KH4Cl5 (I41/a) by r²SCAN shifted to the HSE06 gap => n(0) 1.52, ion-clamped dielectric constant 2.30, refractive index at 589 nm 1.53, zero-frequency electronic birefringence Δn(0) 0.026, optical birefringence at 589 nm 0.028, ν_d 48
BaCu2O3 (Cmmm) by r²SCAN shifted to the HSE06 gap => n(0) 2.32, ion-clamped dielectric constant 5.40, refractive index at 589 nm 2.53, zero-frequency electronic birefringence Δn(0) 0.953, optical birefringence at 589 nm 1.302, energy at which direct absorption first reaches 1 per micrometre 3.41 eV
C2H2BClF3N (P-1) by r²SCAN+rVV10 shifted to the HSE06 gap => n(0) 1.56, ion-clamped dielectric constant 2.42, refractive index at 589 nm 1.57, zero-frequency electronic birefringence Δn(0) 0.130, optical birefringence at 589 nm 0.138, ν_d 59
NiMn3O8 (R-3m) by r²SCAN+U+rVV10 shifted to the HSE06 gap => n(0) 2.58, ion-clamped dielectric constant 6.65, refractive index at 589 nm 2.79, zero-frequency electronic birefringence Δn(0) 0.556, optical birefringence at 589 nm 0.654, energy at which direct absorption first reaches 1 per micrometre 2.69 eV
WMoTe3Se (P-6m2) by r²SCAN+rVV10 shifted to the HSE06 gap => n(0) 3.87, ion-clamped dielectric constant 15.0, refractive index at 589 nm 4.41, zero-frequency electronic birefringence Δn(0) 0.793, optical birefringence at 589 nm 0.663, energy at which direct absorption first reaches 1 per micrometre 1.31 eV
K2CoBr2F2 (C2/m) by r²SCAN+U shifted to the HSE06 gap => n(0) 1.65, ion-clamped dielectric constant 2.72, refractive index at 589 nm 1.67, zero-frequency electronic birefringence Δn(0) 0.084, optical birefringence at 589 nm 0.095, ν_d 41
Rb3PbNi2F9 (P-3m1) by r²SCAN+U shifted to the HSE06 gap => n(0) 1.59, ion-clamped dielectric constant 2.53, refractive index at 589 nm 1.61, zero-frequency electronic birefringence Δn(0) 0.006, optical birefringence at 589 nm 0.006, ν_d 48
Fr4TlCl5 (I4) by r²SCAN+rVV10 shifted to the HSE06 gap => n(0) 1.70, ion-clamped dielectric constant 2.89, refractive index at 589 nm 1.73, zero-frequency electronic birefringence Δn(0) 0.002, optical birefringence at 589 nm 0.004, ν_d 33
K2Ca(SO4)2·H2O (P21/m) by r²SCAN shifted to the HSE06 gap => n(0) 1.55, ion-clamped dielectric constant 2.41, refractive index at 589 nm 1.56, zero-frequency electronic birefringence Δn(0) 0.011, optical birefringence at 589 nm 0.011, ν_d 84; vs experiment: size of the birefringence = 0.017 (syngenite)
C9H7FO4 (P-1) by r²SCAN+rVV10 shifted to the HSE06 gap => n(0) 1.74, ion-clamped dielectric constant 3.02, refractive index at 589 nm 1.79, zero-frequency electronic birefringence Δn(0) 0.446, optical birefringence at 589 nm 0.513, ν_d 19
Tm2SiI2 (R-3m) by r²SCAN+rVV10 shifted to the HSE06 gap => n(0) 3.47, ion-clamped dielectric constant 12.0, refractive index at 589 nm 2.57, zero-frequency electronic birefringence Δn(0) 0.982, optical birefringence at 589 nm 0.791, energy at which direct absorption first reaches 1 per micrometre 0.91 eV
Rb2HgGeO4 (I-4) by r²SCAN shifted to the HSE06 gap => n(0) 1.84, ion-clamped dielectric constant 3.40, refractive index at 589 nm 1.91, zero-frequency electronic birefringence Δn(0) 0.072, optical birefringence at 589 nm 0.069, ν_d 15
GePoO4 (I41/amd) by r²SCAN shifted to the HSE06 gap+SOC => n(0) 2.28, ion-clamped dielectric constant 5.22, refractive index at 589 nm 2.40, zero-frequency electronic birefringence Δn(0) 0.044, optical birefringence at 589 nm 0.025, ν_d 14
Cs2MgCrS4 (Fddd) by r²SCAN+rVV10 shifted to the HSE06 gap => n(0) 2.03, ion-clamped dielectric constant 4.14, refractive index at 589 nm 2.19, zero-frequency electronic birefringence Δn(0) 0.089, optical birefringence at 589 nm 0.096, energy at which direct absorption first reaches 1 per micrometre 2.44 eV
NbS3-I by r²SCAN+rVV10 shifted to the HSE06 gap => n(0) 3.11, ion-clamped dielectric constant 9.66, refractive index at 589 nm 3.43, zero-frequency electronic birefringence Δn(0) 0.487, optical birefringence at 589 nm 1.087, energy at which direct absorption first reaches 1 per micrometre 1.40 eV
TlAg3Cl2F6 (C2/m) by r²SCAN shifted to the HSE06 gap => n(0) 3.79, ion-clamped dielectric constant 14.3, refractive index at 589 nm 1.42, zero-frequency electronic birefringence Δn(0) 2.916, optical birefringence at 589 nm 0.704, energy at which direct absorption first reaches 1 per micrometre 0.75 eV
NbSBr (F-43m) by r²SCAN shifted to the HSE06 gap => n(0) 2.88, ion-clamped dielectric constant 8.29, refractive index at 589 nm 3.15, energy at which direct absorption first reaches 1 per micrometre 1.38 eV, theoretical absorption onset relative to the band gap 0.30 eV, energy at which direct absorption first reaches 10 per micrometre 1.99 eV
RbAgZn2Cl6 (C2/c) by r²SCAN+rVV10 shifted to the HSE06 gap => n(0) 1.69, ion-clamped dielectric constant 2.86, refractive index at 589 nm 1.71, zero-frequency electronic birefringence Δn(0) 0.026, optical birefringence at 589 nm 0.028, ν_d 41
Eu(BF4)2 (C2/m) by r²SCAN shifted to the HSE06 gap => n(0) 1.43, ion-clamped dielectric constant 2.04, refractive index at 589 nm 1.44, zero-frequency electronic birefringence Δn(0) 0.006, optical birefringence at 589 nm 0.005, ν_d 78
Ag3NbTe2Se2 (Cmm2) by r²SCAN+rVV10 shifted to the HSE06 gap => n(0) 2.69, ion-clamped dielectric constant 7.25, refractive index at 589 nm 3.16, zero-frequency electronic birefringence Δn(0) 0.081, optical birefringence at 589 nm 0.242, energy at which direct absorption first reaches 1 per micrometre 2.24 eV
Cs2Li3GaS4 (Ibam) by r²SCAN shifted to the HSE06 gap => n(0) 1.98, ion-clamped dielectric constant 3.93, refractive index at 589 nm 2.04, zero-frequency electronic birefringence Δn(0) 0.020, optical birefringence at 589 nm 0.022, ν_d 24
RbYTe2 (P63/mmc) by r²SCAN shifted to the HSE06 gap+SOC => n(0) 2.44, ion-clamped dielectric constant 5.97, refractive index at 589 nm 2.73, zero-frequency electronic birefringence Δn(0) 0.129, optical birefringence at 589 nm 0.234, energy at which direct absorption first reaches 1 per micrometre 2.67 eV
half-Heusler HoNiSb by r²SCAN shifted to the HSE06 gap (remark: 4f levels left out) => n(0) 3.97, ion-clamped dielectric constant 15.8, refractive index at 589 nm 4.59, energy at which direct absorption first reaches 1 per micrometre 1.54 eV, theoretical absorption onset relative to the band gap 1.11 eV, energy at which direct absorption first reaches 10 per micrometre 1.58 eV
Ba7Ta3O15 (P1) by r²SCAN shifted to the HSE06 gap => n(0) 2.00, ion-clamped dielectric constant 3.98, refractive index at 589 nm 2.16, zero-frequency electronic birefringence Δn(0) 0.062, optical birefringence at 589 nm 0.175, energy at which direct absorption first reaches 1 per micrometre 2.13 eV
Rb2BeSiSe4 (Fddd) by r²SCAN+rVV10 shifted to the HSE06 gap => n(0) 2.06, ion-clamped dielectric constant 4.23, refractive index at 589 nm 2.13, zero-frequency electronic birefringence Δn(0) 0.113, optical birefringence at 589 nm 0.127, ν_d 20
WMo2Te2Se4 (P3m1) by r²SCAN shifted to the HSE06 gap+SOC => n(0) 3.69, ion-clamped dielectric constant 13.6, refractive index at 589 nm 4.27, zero-frequency electronic birefringence Δn(0) 0.836, optical birefringence at 589 nm 1.158, energy at which direct absorption first reaches 1 per micrometre 1.26 eV
RbLiOsBr6 (P312) by r²SCAN+rVV10 shifted to the HSE06 gap => n(0) 2.04, ion-clamped dielectric constant 4.16, refractive index at 589 nm 1.98, zero-frequency electronic birefringence Δn(0) 0.139, optical birefringence at 589 nm 0.136, energy at which direct absorption first reaches 1 per micrometre 1.47 eV
C16H14N4OS (P-1) by r²SCAN+rVV10 shifted to the HSE06 gap => n(0) 1.82, ion-clamped dielectric constant 3.30, refractive index at 589 nm 1.87, zero-frequency electronic birefringence Δn(0) 0.184, optical birefringence at 589 nm 0.211, ν_d 21
CaMnCl4 (P2/m) by r²SCAN+U+rVV10 shifted to the HSE06 gap => n(0) 1.74, ion-clamped dielectric constant 3.03, refractive index at 589 nm 1.77, zero-frequency electronic birefringence Δn(0) 0.045, optical birefringence at 589 nm 0.049, ν_d 43
PbSnH2Cl8 (C2/m) by r²SCAN+rVV10 shifted to the HSE06 gap => n(0) 1.85, ion-clamped dielectric constant 3.41, refractive index at 589 nm 1.89, zero-frequency electronic birefringence Δn(0) 0.137, optical birefringence at 589 nm 0.148, ν_d 27
FrTl5Cl6 (C2/m) by r²SCAN+rVV10 shifted to the HSE06 gap => n(0) 1.99, ion-clamped dielectric constant 3.97, refractive index at 589 nm 2.07, zero-frequency electronic birefringence Δn(0) 0.011, optical birefringence at 589 nm 0.011, ν_d 19
C10H13AgO2S2 (P-1) by r²SCAN+rVV10 shifted to the HSE06 gap => n(0) 1.78, ion-clamped dielectric constant 3.18, refractive index at 589 nm 1.82, zero-frequency electronic birefringence Δn(0) 0.247, optical birefringence at 589 nm 0.276, ν_d 26